## rhombohedral MnAuS2 (R-3m)
HSE06 results
remark: doubtful: it relaxed to a cell whose proportions differ from the given one's by over 8%
energy of formation: -0.54 eV per atom

## orthorhombic VWSiGe3 (Amm2)
HSE06 results
remark: doubtful: it includes the strain energy of another functional's geometry
energy of formation: -0.12 eV per atom

## orthorhombic CuAgZr4 (Cmmm)
r²SCAN results
energy of formation: -0.10 eV per atom

## tetragonal Au2NbTaLa (I-4m2)
PBEsol results
energy of formation: -0.13 eV per atom

## cubic IrRh3 (Pm-3m)
OFR2 results
energy of formation: -0.01 eV per atom

## orthorhombic InBiSrBaS5 (Cmc21)
PET-OMat-S+D3(BJ) (machine-learned potential) results
energy of formation: -1.39 eV per atom

## tetragonal AlVTa2N2 (P4/nmm)
PBEsol results
energy of formation: -0.80 eV per atom

## tetragonal Sn2ZrSc3 (P-4m2)
LDA results
remark: doubtful: it includes the strain energy of another functional's geometry
energy of formation: -0.60 eV per atom

## tetragonal CuAuPt2 (P4mm)
r²SCAN+rVV10 results
energy of formation: -0.06 eV per atom

## rhombohedral NiPt3Hf4Ge4 (R3m)
AM05 results
remark: doubtful: it includes the strain energy of another functional's geometry
energy of formation: -0.91 eV per atom

## monoclinic SnBe2GeP2As2 (C2)
r²SCAN+rVV10 results
remark: doubtful: it includes the strain energy of another functional's geometry
energy of formation: -0.27 eV per atom

## monoclinic Ga3Ca2Si (Cm)
BLYP results
remark: doubtful: it includes the strain energy of another functional's geometry
energy of formation: -0.39 eV per atom

## orthorhombic AlZnY2 (Amm2)
r²SCAN-L results
remark: doubtful: it includes the strain energy of another functional's geometry
energy of formation: -0.40 eV per atom

## tetragonal Ru4Ca2Sr2SiGe3 (I4mm)
r²SCAN results
energy of formation: -0.60 eV per atom

## monoclinic Zn4Mg2SrBaGe4 (C2/m)
PET-OMat-S (machine-learned potential) results
energy of formation: -0.33 eV per atom

## rhombohedral VNiF6 (R-3)
rVV10 results
remark: not the ground state; doubtful: it includes the strain energy of another functional's geometry
energy of formation: -2.55 eV per atom

## rhombohedral Zn4MgS3Se2 (R3m)
PBEsol+D3(BJ) results
energy of formation: -0.87 eV per atom

## trigonal Ga3SbTe2 (P-3m1)
r²SCAN results
energy of formation: -0.13 eV per atom

## Cd3Mg2SSe4 (R3m)
HSE06 results
energy of formation: -1.02 eV per atom

## tetragonal ordered Ti0.5Hf0.5Ir (P4/mmm)
LDA results
energy of formation: -0.87 eV per atom

## tetragonal CdPb4TeSe4 (I4/m)
HSE06 results
remark: doubtful: it includes the strain energy of another functional's geometry
energy of formation: -0.56 eV per atom

## trigonal CuNiIr (P3m1)
MACE-MPA-0 (machine-learned potential) results
energy of formation: 0.07 eV per atom

## tetragonal Ti5HfC3N3 (P4mm)
LDA results
energy of formation: -1.55 eV per atom

## triclinic Ca2K2IBr5 (P1)
PBEsol results
energy of formation: -2.01 eV per atom